low-density a-InGaZnO4 (ρ = 5.24 g/cm³), 96 O atoms, defect-free, melt-quenched sample 6 | DFT-r2SCAN (remark: not checked against measurements; a learned potential made the glass) | average initial-state chemical shift in O 1s binding energy for the 4 atoms coordinated to 3 In and 1 Ga, with respect to the mean over all oxygen atoms 0.30 eV | average initial-state chemical shift in O 1s binding energy for the 4 atoms coordinated to 3 In and 1 Zn, with respect to the mean over all oxygen atoms 0.19 eV | average initial-state chemical shift in O 1s binding energy for the 9 atoms coordinated to 1 In and 2 Ga, with respect to the mean over all oxygen atoms 0.23 eV | initial-state O 1s core-level shift (CLS) averaged over the 15 sites bonded to 1 In, 1 Ga and 1 Zn and referenced to the mean binding energy of all O sites -0.26 eV | initial-state O 1s core-level shift (CLS) averaged over the 7 sites bonded to 1 In, 1 Ga and 2 Zn and referenced to the mean binding energy of all O sites -0.05 eV | average initial-state chemical shift in O 1s binding energy for the 5 atoms coordinated to 1 In and 2 Zn, with respect to the mean over all oxygen atoms -0.54 eV